MS2 predicts that a Li atom occupying a Ni lattice site in Fe₂CoNi in P4/mmm (25% Li-doped) has a near-Fermi-level density of states (DOS, window half-width ≈ 0.4 eV) of 0.714 states/eV per atom, a spin polarization near the Fermi level of -60.63 %, a total spin moment per cell of 32.28 μ_B and a max. atomic spin moment m_s of 2.854 μ_B. LDA predicts that a (110) film of RuTi (about 9 Å thick, with Ni for the outermost Ru) has an average nearest-neighbour interatomic distance of 2.492 Å, a vertical height h between the lowest and highest atoms of 6.358 Å and a shortest interatomic distance between a substituted site and the remainder of the film of 2.417 Å. LDA predicts that a slab cut parallel to the (010) plane of TiGeSi (~8 Å thick, indexed on the ordered crystal's axes) has a near-Fermi-level density of states (DOS, window half-width ≈ 0.2 eV) of 0.548 states/eV per atom. vdW-DF-cx predicts that the (112̄0) surface of ordered In₀.₅Ga₀.₅Sb in P3m1 (t_film = 6.8 Å) has an EA of 4.2 eV.